Computed values

| Compound | Space group | Theory | Result |
|---|---|---|---|
| MgNi2Ga2 | No. 164 | HSE | crystallographic density Dx 6.46 g/cm³; energy above the convex hull of competing phases 66 meV per atom |
| CdAu2O4 | No. 88 | r²SCAN | crystallographic density Dx 10.64 g/cm³; energy above the convex hull of competing phases -125 meV per atom; cohesive energy of the solid 3.34 eV atom⁻¹ |